First-principles data

## Ca<sub>2</sub>RhIn<sub>3</sub> [R-3m], titanium substitutional on calcium, substituted fraction x = 1/8
r2SCAN+D3(BJ) results
density of states within about 0.4 eV of the Fermi energy: 0.539 states/eV per atom
spin polarisation in the vicinity of the Fermi level: 12.10 %
maximum site-projected spin moment: 1.718 μB